Calculated properties

amorphous SiO2 with 4.1 OH per nm², reaction [C6H4N3]* + HfCp(NMe2)3 → NMe2* + [C6H4N3]Hf(C5H5)(NMe2)2 (HfCp(NMe2)3 = (cyclopentadienyl)tris(dimethylamido)hafnium) at a full inhibitor layer of benzotriazole (bound by benzotriazole + OH* → C6H4N3* + H2O; 2.1 per nm²), 1.45 nm² cell, gas at 10 Pa by transition-state theory on rev-vdW-DF2//r2SCAN+rVV10 (remark: not checked against measurements; an unconfirmed saddle; one patch of a glass that a learned potential made; the slab has a lower form; with estimated vibrations) => log10(k/s⁻¹) from the adsorbed state at 250 °C -2.5
amorphous HfO₂ with 6.7 OH per 100 Å² of surface, reaction O-H* + Ru(tmm)(CO)3 → O-Ru(CO)3(tmm·H)* (Ru(tmm)(CO)3 = tricarbonyl(trimethylenemethane)ruthenium) at a full inhibitor layer of bis(dimethylamino)dimethylsilane (bound by SiMe2(NMe2)2 + H* → SiC4H12N* + C2H7N; 1.7 per nm²), 1.19 nm² cell, gas at 10 Pa by transition-state theory on ωB97M-V//r2SCAN+rVV10 (remark: not checked against measurements; one patch of a glass that a learned potential made; with estimated vibrations) => log10(k/s⁻¹) from the adsorbed state at 250 °C -9.9
bare Ru(0001) slab, reaction Ru(cymene)(chd) → Ru(cymene)* + chd* (Ru(cymene)(chd) = (1,3-cyclohexadiene)(p-cymene)ruthenium) at a full inhibitor layer of aniline (bound by aniline → C6H6N* + ½ H2; 1.9 per nm²), 1.57 nm² cell, gas at 10 Pa by transition-state theory on optB88-vdW//r2SCAN+rVV10 (remark: not checked against measurements; a spectator ligand has slipped on or left its metal; from a constrained structure, not a true saddle; its electronic state is in doubt; with estimated vibrations) => log10(k/s⁻¹) from the adsorbed state at 250 °C -9.6
TiN(111) capped by 1 ML O in the next-layer N positions, with one in three O bearing H, reaction Mo(MeCp)(CO)2(NO) → Mo(MeCp)(CO)(NO)* + CO (Mo(MeCp)(CO)2(NO) = dicarbonyl(methylcyclopentadienyl)(nitrosyl)molybdenum), 0.93 nm² cell, gas at 10 Pa by transition-state theory on optB88-vdW//r2SCAN+rVV10 (remark: r2SCAN+rVV10 missed its lab check on sticking probabilities; with estimated vibrations) => log10(k/s⁻¹) from the adsorbed state at 250 °C -4.0
amorphous Al₂O₃ with 7.2 OH per 100 Å² of surface, reaction O-H* + Ru(tmm)(CO)3 → O-Ru(CO)3(tmm·H)* (Ru(tmm)(CO)3 = tricarbonyl(trimethylenemethane)ruthenium) at a full inhibitor layer of aniline (bound by aniline + OH* → C6H6N* + H2O; 4.5 per nm²), 1.11 nm² cell, gas at 10 Pa by transition-state theory on optB88-vdW//r2SCAN+rVV10 (remark: not checked against measurements; from a constrained structure, not a true saddle; one patch of a glass that a learned potential made; the slab has a lower form; with estimated vibrations) => log10(k/s⁻¹) from the adsorbed state at 250 °C -70.4
bare W(110) slab, reaction Mo(C6H6)2 → Mo(C6H6)* + C6H6*, 1.13 nm² cell, gas at 10 Pa by transition-state theory on optB88-vdW//r2SCAN+rVV10 (remark: r2SCAN+rVV10 missed its lab check on sticking probabilities; a higher saddle may lie on the way; crowded by its periodic images; the adsorbed molecule has a nearly broken bond; with estimated vibrations) => log10(k/s⁻¹) from the adsorbed state at 250 °C 1.0
amorphous Si3N4 with 4.3 NH2 and 4.3 NH per nm², reaction [C11H19O2]* + Hf(NMe2)4 → NMe2* + [C11H19O2]Hf(NMe2)3 (Hf(NMe2)4 = tetrakis(dimethylamido)hafnium) at a full inhibitor layer of 2,2,6,6-tetramethyl-3,5-heptanedione (enol) (bound by Hthd + NH2* → C11H19O2* + NH3; 1.7 per nm²), 1.16 nm² cell, gas at 10 Pa by transition-state theory on optB88-vdW//r2SCAN+rVV10 (remark: not checked against measurements; from a constrained structure, not a true saddle; its edge-sharing tetrahedra may be unusually reactive; one patch of a glass that a learned potential made; the slab has a lower form; with estimated vibrations) => log10(k/s⁻¹) from the adsorbed state at 250 °C -59.8
bare Mo(110) slab, reaction Ru(tmm)(CO)3 → C7H5O3Ru* + H* (by C-H scission; Ru(tmm)(CO)3 = tricarbonyl(trimethylenemethane)ruthenium) at a full inhibitor layer of (dimethylamino)trimethylsilane (bound by SiMe3(NMe2) → SiC5H14N* + ½ H2; 2.0 per nm²), 1.54 nm² cell, gas at 10 Pa by transition-state theory on rev-vdW-DF2//r2SCAN+rVV10 (remark: not checked against measurements; from a constrained structure, not a true saddle; its electronic state is in doubt; the top may be a constrained point on the way into the layer; with estimated vibrations) => log10(k/s⁻¹) from the adsorbed state at 250 °C 6.1
bare Cu(111) slab, reaction Ru(dmbd)(CO)3 → Ru(dmbd)(CO)2* + CO* (Ru(dmbd)(CO)3 = tricarbonyl(2,3-dimethylbutadiene)ruthenium) at a full inhibitor layer of butylphosphonic acid (bound by BuPO3H2 → PC4H10O3* + ½ H2; 5.4 per nm²), 1.48 nm² cell, gas at 10 Pa by transition-state theory on rev-vdW-DF2//r2SCAN+rVV10 (remark: not checked against measurements; a surface atom is drawn up, over an unknown barrier; from a constrained structure, not a true saddle; the inhibitors move aside, over an unknown barrier; with estimated vibrations) => log10(k/s⁻¹) from the adsorbed state at 250 °C -27.0